Calculated properties

* NaZnAs (space group P4/nmm), CB electrons: HSE06 + SOC maximum PF/τ at 300 K with a Seebeck coefficient of at least 100 μV/K in magnitude 1.7 ×10¹⁰ W/(m K² s), maximum PF/τ at 600 K with a Seebeck coefficient of at least 100 μV/K in magnitude 21 ×10¹⁰ W/(m K² s)
* WMo2S6 (space group P3m1), CB electrons: HSE06 + SOC maximum PF/τ at 300 K with a Seebeck coefficient of at least 100 μV/K in magnitude 14 ×10¹⁰ W/(m K² s)
* Ruddlesden-Popper Ca3Ti2O7, p-type carriers: HSE06 + SOC (remark: The holes are so heavy that they may hop rather than move in bands, which the calculation assumes) peak relaxation-time-normalized power factor at 600 K 19 ×10¹⁰ W/(m K² s), peak relaxation-time-normalized power factor at 900 K 20 ×10¹⁰ W/(m K² s)
* Ba3In2(PO4)4 (space group P21/c), p-type carriers: r²SCAN + SOC (remark: The holes are so heavy that they may hop rather than move in bands, which the calculation assumes) peak relaxation-time-normalized power factor at 300 K 5.0 ×10¹⁰ W/(m K² s), peak relaxation-time-normalized power factor at 600 K 5.7 ×10¹⁰ W/(m K² s), peak relaxation-time-normalized power factor at 900 K 5.9 ×10¹⁰ W/(m K² s)
* C18H24CdN10O6 (space group P-1), holes: r²SCAN + SOC (remark: The holes are so heavy that they may hop rather than move in bands, which the calculation assumes) peak relaxation-time-normalized power factor at 600 K 3.8 ×10¹⁰ W/(m K² s), peak relaxation-time-normalized power factor at 900 K 3.8 ×10¹⁰ W/(m K² s)
* CdZn4Te5 (space group P3m1), CB electrons: r²SCAN + SOC peak relaxation-time-normalized power factor at 300 K 1.7 ×10¹⁰ W/(m K² s)
* 4H-SnS2 (space group P63mc), p-type carriers: HSE06 + SOC peak relaxation-time-normalized power factor at 300 K 32 ×10¹⁰ W/(m K² s), peak relaxation-time-normalized power factor at 600 K 68 ×10¹⁰ W/(m K² s), peak relaxation-time-normalized power factor at 900 K 93 ×10¹⁰ W/(m K² s)
* 10H-SiC (space group P3m1), electrons: r²SCAN + SOC peak relaxation-time-normalized power factor at 600 K 26 ×10¹⁰ W/(m K² s), peak relaxation-time-normalized power factor at 900 K 43 ×10¹⁰ W/(m K² s)
* Bi4In2S9 (space group P-3c1), p-type carriers: r²SCAN + SOC (remark: The undoped crystal's own electrons and holes change the coefficient by 10 μV/K or more up to 10¹⁸ per cm³ at 600 K and up to 10¹⁹ at 900 K, and the second set's often at heavier doping and lower temperature too. Those values hang on the gap, and on giving electrons and holes the same relaxation time. r2SCAN usually makes a gap too narrow. HSE06 gives these bands a gap of 0.86 eV) peak relaxation-time-normalized power factor at 600 K 8.3 ×10¹⁰ W/(m K² s), peak relaxation-time-normalized power factor at 900 K 12 ×10¹⁰ W/(m K² s)
* WS2 (space group P-6m2), p-type carriers: HSE06 + SOC maximum PF/τ at 300 K with a Seebeck coefficient of at least 100 μV/K in magnitude 2.8 ×10¹⁰ W/(m K² s), maximum PF/τ at 600 K with a Seebeck coefficient of at least 100 μV/K in magnitude 11 ×10¹⁰ W/(m K² s)
* Ag4HgGe2S7 (space group Cc), p-type carriers: r²SCAN + SOC (remark: The undoped crystal's own electrons and holes change the coefficient by 10 μV/K or more up to 10¹⁹ per cm³ at 900 K, and the second set's often at heavier doping and lower temperature too. Those values hang on the gap, and on giving electrons and holes the same relaxation time. r2SCAN usually makes a gap too narrow. HSE06 gives these bands a gap of 1.62 eV) peak relaxation-time-normalized power factor at 900 K 9.3 ×10¹⁰ W/(m K² s)
* Mg4TeSe2S (space group P-4m2), electrons: r²SCAN + SOC maximum PF/τ at 900 K with a Seebeck coefficient of at least 100 μV/K in magnitude 18 ×10¹⁰ W/(m K² s)
* Sr2SnBiP (space group P21/m), CB electrons: r²SCAN + SOC (remark: The undoped crystal's own electrons and holes change the coefficient by 10 μV/K or more up to 10¹⁸ per cm³ at 600 K and up to 10¹⁹ at 900 K, and the second set's often at heavier doping and lower temperature too. Those values hang on the gap, and on giving electrons and holes the same relaxation time. r2SCAN usually makes a gap too narrow. HSE06 gives these bands a gap of 0.40 eV) peak relaxation-time-normalized power factor at 600 K 23 ×10¹⁰ W/(m K² s)
* CuAuTeSe3 (space group P21/m), p-type carriers: r²SCAN + SOC (remark: The undoped crystal's own electrons and holes change the coefficient by 10 μV/K or more up to 10¹⁹ per cm³ at 300 K, up to 10²⁰ at 600 K and up to 10²⁰ at 900 K, and the second set's often at heavier doping and lower temperature too. Those values, of which some even have their sign reversed, hang on the gap, and on giving electrons and holes the same relaxation time. r2SCAN usually makes a gap too narrow. HSE06 gives these bands a gap of 0.37 eV) peak relaxation-time-normalized power factor at 600 K 18 ×10¹⁰ W/(m K² s), peak relaxation-time-normalized power factor at 900 K 30 ×10¹⁰ W/(m K² s)
* WTe2 (space group P-6m2), CB electrons: HSE06 + SOC peak relaxation-time-normalized power factor at 300 K 24 ×10¹⁰ W/(m K² s), peak relaxation-time-normalized power factor at 600 K 58 ×10¹⁰ W/(m K² s), peak relaxation-time-normalized power factor at 900 K 83 ×10¹⁰ W/(m K² s)
* CuMg2AlSe4 (space group I-42m), p-type carriers: HSE06 + SOC peak relaxation-time-normalized power factor at 300 K 11 ×10¹⁰ W/(m K² s), peak relaxation-time-normalized power factor at 600 K 27 ×10¹⁰ W/(m K² s), peak relaxation-time-normalized power factor at 900 K 37 ×10¹⁰ W/(m K² s)